DFT results

Compound; Space group; System; Method; Remark; low-frequency dielectric constant; expt.
lithium sodium oxide LiNaO; P4/nmm; -0.8% (001) biaxial strain; PBEsol; -; 10; -
ZrGeO4; I-4m2; -; PBE; -; 14; -
stishovite (SiO2); P42/mnm; +3.6% shear strain between [001] and [100]; PBE; -; 12; unstrained SiO2 (amorphous, silica glass): static permittivity = 3.8 (298 K)
strontium cadmium fluoride SrCd3F8; Pm-3m; at p = 4 GPa; PBEsol; -; 7; -
2H-SnS2; P-3m1; -; PBE+D3(BJ); -; 15; static permittivity = 17.8 (in the basal plane, infrared reflectivity)
rocksalt NaBr; Fm-3m; -; PBE; -; 7; static permittivity = 6.1 (NaCl type)
BaCaO2; P-6m2; -; PBEsol; -; 18; -
strontium titanium oxide SrTiO3; R3m; at the lattice parameters of BaTiO3; PBEsol; -; 67; unstrained SrTiO3 (cubic, Pm-3m): static permittivity = 300
indium gallium aluminum oxide In2GaAlO6; P-6m2; -; PBEsol; -; 11; -
zincblende GeC; F-43m; uniaxial strain ∥ [111]: +3.6%; PBE+D3(BJ); -; 11; -
antifluorite Na2S; -; (001) biaxial strain, ε_∥ = +1%, ε_⊥ = 0; PBE; -; 7; unstrained Na2S (Fm-3m): static permittivity = 5
B2 KBr; -; at p = 8 GPa; LDA; -; 5; KBr (Fm-3m) at ambient pressure: static permittivity = 4.78 (bulk)
TiSiC2; P3m1; +2% biaxial strain in the (0001) plane; LDA; doubtful; 20; -
alpha-LiAlO2; R-3m; -; PBEsol; -; 11; -
yttrium silver oxide YAgO2; P63/mmc; -; PBE; -; 11; -
scandium gallium aluminum nitride ScGaAl2N4; Cm; -; PBE; -; 11; -